{"formula": "ClF₃ adsorbed on the hydroxylated monoclinic HfO₂ (001) surface (7.6 bridging OH/nm²)", "case": "coverage 0.95 per nm², intact", "xc": "r2SCAN+rVV10", "remark": "not checked against measurements; partly dissociated, with a bond stretched by over 18%; at best metastable, as a reacted form is lower in r2SCAN+rVV10", "adsorption energy (negative if bound) [eV]": -1.23}
{"formula": "CoCp(CO)2 adsorbed on bare GaN(10-10)", "case": "coverage 1.01 per nm², intact", "xc": "r2SCAN+rVV10", "remark": "not checked against measurements", "adsorption energy (negative if bound) [eV]": -2.85}
{"formula": "IrF₆ on the Si-terminated IrSi(011) surface (axes b < a < c) with a precoverage of 7.6 Si per nm²", "case": "1.57 nm² cell", "xc": "rev-vdW-DF2", "remark": "this method missed its lab check on clean surfaces; the surface itself rearranges; an adsorbed state may be short-lived; it may split as it lands", "adsorption energy (negative if bound) [eV]": -5.89}
{"formula": "cyclo[C(CHCH₃)CHCHCHCH]* on Co/Si-terminated CoSi₂(110)", "xc": "RPBE//rev-vdW-DF2", "remark": "the same calculation in rev-vdW-DF2 missed its lab check", "adsorption energy (negative if bound) [eV]": -0.53, "formation energy (against CH4(g) and H2(g)) [eV]": 8.50}
{"formula": "MgCp2 adsorbed on fluorinated rutile SnO2(110), with 4.7 terminal F and 4.7 bridging F per nm²", "case": "coverage 0.78 per nm², intact", "xc": "rev-vdW-DF2//r2SCAN+rVV10", "remark": "not checked against measurements; partly dissociated, with a bond stretched by over 18%; the gap nearly closes, so it's sensitive to the cell and method; depends on the slab's thickness; at best metastable, as a reacted form is lower in r2SCAN+rVV10", "adsorption energy (negative if bound) [eV]": -2.36}
{"formula": "CoCp(CO)2 adsorbed on Co/Si-terminated CoSi(100) precovered with 5.1 CH3 per nm²", "case": "1.56 nm² cell", "xc": "r2SCAN+rVV10//rev-vdW-DF2", "remark": "the same calculation in rev-vdW-DF2 missed its lab check on clean surfaces; the slab's lower magnetic state isn't used", "adsorption energy (negative if bound) [eV]": -1.87, "change in adsorption energy from the clean surface (positive if weaker) [eV]": 0.63}
{"formula": "PtF₃ adsorbed on the Pt(111) surface", "xc": "optB88-vdW//rev-vdW-DF2", "remark": "the same calculation in rev-vdW-DF2 missed its lab check", "adsorption energy (negative if bound) [eV]": -3.51, "formation energy (against Pt(s), HF(g) and H2(g)) [eV]": 2.01}
{"formula": "Ti(CH3)Cl3 adsorbed on Si-terminated C54-TiSi2(111) precovered with 17.6 Ti per nm²", "case": "1.36 nm² cell", "xc": "rev-vdW-DF2", "remark": "this method missed its lab check on clean surfaces; the program warned about an electronic state; it may split as it lands", "adsorption energy (negative if bound) [eV]": -5.53}
{"formula": "N₂H₄ on Ru(10-15) with 2.2 TMM nm⁻² preadsorbed", "case": "1.35 nm² cell, tmm: trimethylenemethane", "xc": "RPBE//rev-vdW-DF2", "remark": "the same calculation in rev-vdW-DF2 missed its lab check on clean surfaces; the layer rearranges into a lower form than its reference; the layer has a lower arrangement that the search missed; the search may have missed a lower arrangement of the layer", "adsorption energy (negative if bound) [eV]": -0.96}
{"formula": "SiH₂I₂ on the Ni/Si-terminated (111) surface of NiSi at an initial CO coverage of 8.6 nm⁻²", "case": "1.16 nm² cell", "xc": "r2SCAN+rVV10//rev-vdW-DF2", "remark": "the same calculation in rev-vdW-DF2 missed its lab check on clean surfaces; the surface itself rearranges; it may split as it lands", "adsorption energy (negative if bound) [eV]": -0.48}
{"formula": "SiH₄ adsorbed on Rh(111) with an F precoverage of 11.9 nm⁻²", "case": "1.01 nm² cell", "xc": "rev-vdW-DF2", "remark": "this method missed its lab check on clean surfaces; it may split as it lands", "adsorption energy (negative if bound) [eV]": -0.86}
{"formula": "trisilylamine adsorbed on chlorinated rutile TiO2(110), with 2.6 terminal Cl and 2.6 bridging Cl per nm²", "case": "coverage 0.87 per nm², intact", "xc": "HSE06-D3//r2SCAN+rVV10", "remark": "not checked against measurements; depends on the slab's thickness; at best metastable, as a reacted form is lower in r2SCAN+rVV10", "adsorption energy (negative if bound) [eV]": -1.26}
{"formula": "aniline adsorbed on bare α-Al2O3(1-102)", "case": "coverage 0.82 per nm², intact", "xc": "r2SCAN+rVV10", "adsorption energy (negative if bound) [eV]": -1.97}
{"formula": "N2H4 adsorbed on a free monolayer of MoS2, with one top S in 16 missing", "case": "coverage 0.72 per nm², intact", "xc": "HSE06-D3//r2SCAN+rVV10", "remark": "not checked against measurements", "adsorption energy (negative if bound) [eV]": -0.53}
{"formula": "atomic fluorine adsorbed on the Al-terminated (110) surface of Al₃Ta with 2.9 preadsorbed iodine atoms per nm²", "case": "1.4 nm² cell", "xc": "optB88-vdW//rev-vdW-DF2", "remark": "the same calculation in rev-vdW-DF2 missed its lab check on clean surfaces", "adsorption energy (negative if bound) [eV]": -5.43, "change in adsorption energy from the clean surface (positive if weaker) [eV]": 0.16}
{"formula": "SiMe3Cl adsorbed on AlN(10-10), with one NH2 on each top Al and one H on each top N", "case": "coverage 1.08 per nm², intact", "xc": "HSE06-D3//r2SCAN+rVV10", "remark": "not checked against measurements", "adsorption energy (negative if bound) [eV]": -0.50}
{"formula": "TaCl₅ adsorbate on the (010) face of fluorinated β-Ga₂O₃, 2.9 terminal F/nm² and 8.7 bridging F/nm²", "case": "coverage 0.73 per nm², intact", "xc": "r2SCAN+rVV10", "remark": "not checked against measurements; the surface is metastable, as it has a lower form", "adsorption energy (negative if bound) [eV]": -2.09}
{"formula": "NO adsorption on fluorinated bixbyite Y₂O₃(111), bridging F coverage 3.1 nm⁻²", "case": "coverage 0.52 per nm², intact", "xc": "r2SCAN+rVV10", "remark": "not checked against measurements", "adsorption energy (negative if bound) [eV]": -0.51}
{"formula": "BCl₃ adsorbed on the hydroxylated monoclinic ZrO₂ (001) surface (7.5 bridging OH/nm²)", "case": "coverage 0.93 per nm², intact", "xc": "RPBE-D3//r2SCAN+rVV10", "remark": "not checked against measurements", "adsorption energy (negative if bound) [eV]": -1.47}
{"formula": "CF₂ on an initially clean (110) surface of InAs", "case": "coverage 0.64 per nm², intact", "xc": "ωB97M-V//r2SCAN+rVV10", "remark": "the same calculation in r2SCAN+rVV10 missed its lab check; a bond of the surface opens", "adsorption energy (negative if bound) [eV]": -0.92}
{"formula": "SiMe3(NHSiMe3) adsorbed on Ge(100)-(2×1), with one OH and one H on each dimer, and every OH on the same side of the row", "case": "coverage 0.78 per nm², intact", "xc": "RPBE-D3//r2SCAN+rVV10", "remark": "not checked against measurements", "adsorption energy (negative if bound) [eV]": -0.86}
{"formula": "hexafluoroacetylacetone (enol) adsorbed on bare TiN(111), ending in Ti", "case": "coverage 1.08 per nm², intact", "xc": "rev-vdW-DF2", "remark": "the same calculation in r2SCAN+rVV10 missed its lab check; may include a change of the slab's magnetic state; at best metastable, as a reacted form is lower in r2SCAN+rVV10", "adsorption energy (negative if bound) [eV]": -5.07}
{"formula": "SiH3N(CH3)2 adsorbed on Si-terminated PtSi(011) (axes b < a < c) precovered with 3.8 CH3 per nm²", "case": "1.58 nm² cell", "xc": "r2SCAN+rVV10//rev-vdW-DF2", "remark": "the same calculation in rev-vdW-DF2 missed its lab check on clean surfaces", "adsorption energy (negative if bound) [eV]": -1.24, "change in adsorption energy from the clean surface (positive if weaker) [eV]": 0.39}
{"formula": "Ru(acac)2(CO)2 adsorbed on Al-terminated RuAl(100)", "case": "acac: acetylacetonate", "xc": "rev-vdW-DF2", "remark": "this method missed its lab check", "adsorption energy (negative if bound) [eV]": -4.51}